Simulation summary

## wurtzite gallium nitride, Ca_Ga–Fe_Ga, charge -1, spin 5/2, about Cs symmetry, nucleus: Ga with 4 N at 1.94 to 1.95 Å, 3.15 Å from the atom with the most spin, mean of 2 alike
r2SCAN on HSE06 geometries results
e²qQ/h for ⁶⁹Ga: -1.52 MHz
site spin magnetisation (Voronoi-cell integration): 0.009 electrons